DFT results

formula & system & method & remark & result \\
\hline
Si(100)-2×1:H, with a single H on every dimer atom & reaction Si-H* + Ru(EtCp)(dmpd) → Si-Ru(EtCp)* + Hdmpd (Ru(EtCp)(dmpd) = (2,4-dimethylpentadienyl)(ethylcyclopentadienyl)ruthenium), surface cell area 1.18 nm² & optB88-vdW//r²SCAN+rVV10 & r2SCAN+rVV10 missed its lab check on barriers; crowded by its periodic images & transition-state energy relative to the adsorbed state 1.52 eV; E$_{TS}$ − E(separated reactants) 0.65 eV \\
otherwise H-terminated Si(001)-(2×1) with rebonded SB steps & reaction AsH3(g) → AsH2* + H* (dissociative adsorption; AsH2 goes to the Si atom and H to the Ge atom) at two neighbouring rebonded atoms at a step's foot (bare Si and bare Ge), 4.73 nm² supercell & RPBE//r²SCAN+rVV10 & r2SCAN+rVV10 missed its lab check on barriers & forward reaction barrier from the adsorbed state 0.11 eV; saddle-point energy relative to the separated reactants -0.44 eV; reverse activation barrier E$_{a}$(rev) 1.47 eV \\
amorphous SiO$_{2}$ with a surface OH concentration of 4.1 per nm² & reaction O-H* + O-HfCl3* → (O)2HfCl2* + HCl (later ligand exchange; following O-H* + HfCl4 → O-HfCl3* + HCl; the grafted Hf is bonded to one O and one OH of the surface), 1.45 nm² supercell & r²SCAN+rVV10 & this method missed its lab check on barriers; a higher saddle may lie on the way; one patch of a glass that a learned potential made & forward activation energy 0.60 eV; reverse activation energy from the adsorbed products 0.09 eV; overall kinetic barrier for reaction and desorption (largest cumulative climb between any state and a later one) 0.89 eV \\
clean (110) facet of rutile-structured TiO$_{2}$ & etch step CH2F2(g) → CH2F (on 1 O and 1 Ti) + F (on 1 Ti) (CH2F2 breaking its C-F bond), 1.15 nm² supercell & r²SCAN+rVV10 & not checked against measurements; sensitive to the slab's thickness & intrinsic barrier from the adsorbed state 1.54 eV; transition-state energy vs. reactants at infinite separation 0.72 eV; barrier height for the reverse reaction 2.74 eV; E$_{a}$,overall (largest rise from any state to a later one) 1.54 eV \\
H-terminated Si(001)-(2×1) except at the reaction site & reaction SiH2Cl2(g) → SiH2Cl* + Cl* (dissociative adsorption; SiH2Cl goes to the Si atom and Cl to the Sb atom) at the two atoms of one dimer (bare Si and bare Sb), 2.36 nm² supercell & rev-vdW-DF2//r²SCAN+rVV10 & r2SCAN+rVV10 missed its lab check on barriers; other bonds change too; the surface rearranged as it relaxed & activation barrier relative to the start of the reaction pathway 0.77 eV; saddle-point energy relative to the separated reactants 0.42 eV; reverse activation barrier E$_{a}$(rev) 0.55 eV; E$_{a}$,overall (largest energy increase from any state to a later one) 0.77 eV \\
F/NH-terminated β-Si$_{3}$N$_{4}$(0001) (6.0 F/nm², 6.0 NH/nm²) & etch step (*N)2(*NH)SiF + CHF3(g) → (*N)2SiF2···*NH(CHF2) (CHF3 adding across the Si-N back bond (to *NH)), cell area 1.50 nm² & HSE06-D3(BJ)//r²SCAN+rVV10 with a ωB97M-V cluster correction & r2SCAN+rVV10 missed its lab check on barriers & ΔE‡ relative to the adsorbed reactants 4.00 eV; relative TS energy (separated reactants = 0) 3.76 eV; backward barrier 0.80 eV; overall activation barrier ΔE‡ (largest uphill difference between any state and a subsequent one) 4.00 eV \\
clean (110) face of InP & reaction Be (adatom) + In (top layer) → Be (top layer) + In (adatom) (an adatom's exchange into the top layer), 1.47 nm² supercell & ωB97M-V//r²SCAN+rVV10 & not checked against measurements & forward activation energy 0.59 eV; reverse activation barrier E$_{a}$(rev) 1.80 eV \\
Si$_{0.75}$Ge$_{0.25}$(001)-2×1 with H surface coverage, in-plane lattice constant fixed to that of Si (ε = −1.0%) & reaction H* + H* → H2(g) (recombinative desorption) at the two atoms of one dimer (Si-H and Ge-H), 2.36 nm² supercell & HSE06-D3(BJ)//r²SCAN+rVV10 & r2SCAN+rVV10 missed its lab check on barriers; a higher saddle may lie on the way; one random arrangement of the alloy; other bonds change too; the surface rearranged as it relaxed & forward activation energy 2.27 eV; reverse activation energy from the adsorbed products 0.57 eV \\
bare TiN(100) surface & reaction MoF6 → MoF5* + F*, surface cell area 1.16 nm² & optB88-vdW//r²SCAN+rVV10 & r2SCAN+rVV10 missed its lab check on barriers; a structure isn't fully relaxed; the path was followed in a higher electronic state & transition-state energy relative to the adsorbed state 0.38 eV; E$_{TS}$ − E(separated reactants) -3.96 eV \\
hydrogenated amorphous silicon carbide (SiC:H) with 42% H (modelled as Si40C44H60) & reaction Si-C + HF → Si-F + H-C of one molecule with one Si-C bond, at the bond with the lowest transition state found & rev-vdW-DF2 on r²SCAN+rVV10 geometries & barely checked against measurements; the glass is a bond-switching model; probably about 0.2 eV too low, to judge by coupled cluster on molecules & E$_{act}$ with respect to the molecule's most favorable state next to the bond 0.89 eV \\
OH-terminated amorphous HfO$_{2}$ (6.7 OH nm⁻²) & reaction O-[C5H13O2Si]* + Hf(NEtMe)4 → O-Hf(NEtMe)3* + [C5H13O2Si]NEtMe* (Hf(NEtMe)4 = tetrakis(ethylmethylamido)hafnium) at a full inhibitor layer of trimethoxy(propyl)silane (bound by Si(nPr)(OMe)3 + H* → SiC5H13O2* + CH4O; 2.5 per nm²), less one molecule per cell,, surface cell area 1.19 nm² & ωB97M-V//r²SCAN+rVV10 & not checked against measurements; an unconfirmed saddle; crowded by its periodic images; one patch of a glass that a learned potential made & transition-state energy relative to the adsorbed state 1.57 eV \\
bare Mo(110) & reaction Mo(C6H6)2 → C12H11Mo* + H* (by C-H scission) at a full inhibitor layer of acetic acid (bound by AcOH → C2H3O* + O* + ½ H2; 3.9 per nm²), less one molecule per cell,, 1.54 nm² cell & r²SCAN+rVV10 & not checked against measurements; a spectator ligand has slipped on or left its metal; an unconfirmed saddle; the inhibitors move aside, over an unknown barrier & transition-state energy relative to the adsorbed state 0.07 eV \\
Nb(110) with its terrace covered by 0.8 Cl per nm² & etch step *Nb + *Cl → NbCl(g) (the Nb is an adatom, and takes Cl from the terrace), 1.23 nm² supercell & RPBE//r²SCAN+rVV10 & not checked against measurements; its electronic state is in doubt; the saddle may be that of another motion & barrier height 0.36 eV; energy barrier of the back reaction from an intermediate 0.20 eV \\
Ru(0001), with a full layer of H in fcc hollows & reaction MoCl5 → MoCl4* + Cl*, 1.01 nm² cell & rev-vdW-DF2//r²SCAN+rVV10 & r2SCAN+rVV10 missed its lab check on barriers; crowded by its periodic images; the adsorbed molecule is an ion & transition-state energy relative to the adsorbed state 0.39 eV \\
Ge(111) surface with each topmost Ge atom bonded to one H atom & etch step (*Ge)3GeH + HCl(g) → (*Ge)2GeHCl + *GeH (HCl breaking the Ge-Ge back bond), cell area 1.25 nm² & rev-vdW-DF2//r²SCAN+rVV10 & r2SCAN+rVV10 missed its lab check on barriers & ΔE‡ relative to the adsorbed reactants 1.63 eV; relative TS energy (separated reactants = 0) 1.48 eV; backward barrier 1.13 eV; overall activation barrier ΔE‡ (largest uphill difference between any state and a subsequent one) 1.63 eV \\
bare Cu(111) & reaction HfCp(NMe2)3 → C11H22HfN3* + H* (by C-H scission; HfCp(NMe2)3 = (cyclopentadienyl)tris(dimethylamido)hafnium) at a full inhibitor layer of CF3COOH (bound by CF3COOH → C2O2F3* + ½ H2; 6.1 per nm²), 1.48 nm² cell & optB88-vdW//r²SCAN+rVV10 & not checked against measurements; a higher saddle may lie on the way; a surface atom is drawn up, over an unknown barrier; an unconfirmed saddle; the adsorbed precursor is ionized, so this holds only at about one per cell; the inhibitors move aside, over an unknown barrier & transition-state energy relative to the adsorbed state 2.59 eV \\